When an O atom (neighbours Ga at 1.84 Å (which has 4 O), Zn at 1.99 Å (3 O), In at 2.14 Å (5 O); 2.62 Å from the defect) at an O vacancy with one H 2.3 Å away (charge -1; as H on metal; the missing O was bonded to 2 In and 1 Zn; the metals nearest to the vacant site are In at 1.6 Å, In at 1.8 Å, Zn at 2.3 Å, Zn at 2.8 Å and Zn at 3.3 Å) in amorphous In-Ga-Zn oxide (In:Ga:Zn = 2:1:2) is calculated with r²SCAN (remark: not checked against measurements; a learned potential made the glass; metals trap two of the electrons, and in HSE06 such forms are almost never as stable as charge +1; without the cell's charged background, about 0.2 eV higher per unit of positive charge; with the core hole its sign may differ), the initial-state O 1s core-level shift (CLS) from the mean O binding energy in the defect-free film is -0.15 eV and the initial-state ΔBE(O 1s) vs. the same atom without the defect is -0.54 eV. We ran r²SCAN on an O atom (bonded to 2 Ga and 1 Zn; 2.82 Å from the defect) at interstitial H (charge +1; as a hydroxyl; nearest metals Ga at 2.5 Å, In at 2.6 Å, In at 2.8 Å, In at 3.1 Å and In at 3.3 Å) in amorphous indium gallium zinc oxide with an atomic ratio of In:Ga:Zn = 3:2:1 (remark: not checked against measurements; a learned potential made the glass; without the cell's charged background, about 0.2 eV higher per unit of positive charge; with the core hole its sign may differ) and found that its initial-state O 1s core-level shift (CLS) from the mean O binding energy in the defect-free film is 0.11 eV and its initial-state ΔBE(O 1s) vs. the same atom without the defect is 0.05 eV.